First-principles data

HSE06+D3(BJ) gives a neutral gallium antisite on the indium site (Ga_{In}) (site 3 of 3) in In₃Ga₅Se₆S₂ (P3m1, trigonal) (48 atoms/cell) a calculated max. energy gap near E_F of 1.348 eV and a calculated gap between the highest occupied and lowest unoccupied levels of 1.348 eV.

GGA-PBEsol gives SrHgO₂ (R3̄m, rhombohedral) a cell parameter a of 3.825 angstrom and a c-axis length of 19.01 angstrom.

MACE-MPA-0 (machine-learned potential) gives the (101) tristrontium aluminate surface (I4/mmm, tetragonal) (d_slab = 7.4 Å) a surface formation energy of 0.84 J m-2.

MS-B86bl predicts that a tin substitutional on lead (Sn_{Pb}) in Pb₂GeBr₆ (P3̄1m, trigonal) (1 of 6 replaced) (remark: doubtful: it includes the strain energy of another functional's geometry) has an energy of substitution of 0.52 eV.